crystal  case  method  out-of-plane translational kinetic energy of the SiO group at time 47.76 fs [eV]  out-of-plane translational kinetic energy of the SiO group at time 63.71 fs [eV]  out-of-plane translational kinetic energy of the SiO group at time 87.63 fs [eV]  out-of-plane translational kinetic energy of the SiO group at time 124.79 fs [eV]
bare β-Si3N4(10-10) after 2 N → 3 O substitution at 6.0 nm⁻²  recoil ejection of SiO from the surface, SiO incl. shared ligands, outward surface-normal recoil of 29.02 eV (one trajectory), 3 Si-O, 1 O-Si surface bonds, Si 2.42 Å below the top atom, 1.32 nm² cell, 0 K  r2SCAN molecular dynamics  3.46  1.67  0.52  0.36